{"compound": "monoclinic HfO2", "space_group": "P21/c", "system": "Ag on Hf's site, charge -3", "method": "r2SCAN meta-GGA", "remark": "such values missed their lab check, which had only other elements; the frozen core may make Hf's shifts 10 to 20% too large", "initial-state Hf 4f binding-energy shift from the perfect crystal (one atom 3.3 Å from the defect's centre, the lower in value of 2 sorts there) [eV]": -0.83, "initial-state Hf 4f binding-energy shift from the perfect crystal (one atom 3.3 Å from the defect's centre, the higher in value of 2 sorts there) [eV]": -0.60, "initial-state Hf 4f binding-energy shift from the perfect crystal (one atom 3.4 Å from the defect's centre, the lower in value of 2 sorts there) [eV]": -0.75, "initial-state Hf 4f binding-energy shift from the perfect crystal (mean over 2 atoms 3.4 Å from the defect's centre, the higher in value of 2 sorts there) [eV]": -0.64, "initial-state Hf 4f binding-energy shift from the perfect crystal (one atom 3.5 Å from the defect's centre, the lower in value of 2 sorts there) [eV]": -0.78, "initial-state Hf 4f binding-energy shift from the perfect crystal (one atom 3.5 Å from the defect's centre, the higher in value of 2 sorts there) [eV]": -0.61}